## Th4AsP3Te4 (space group I-42m, tetragonal)
SevenNet-l3i5 (machine-learned potential) results
remark: doubtful: the cell and its end members may not have kept one structure
mixing enthalpy with respect to P4/nmm ThAsTe and P4/nmm ThPTe: -2.631 meV per atom

## Th4As3PTe4 (space group I-42m)
SevenNet-l3i5 (machine-learned potential) results
remark: doubtful: the cell and its end members may not have kept one structure
mixing enthalpy with respect to P4/nmm ThAsTe and P4/nmm ThPTe: -2.258 meV per atom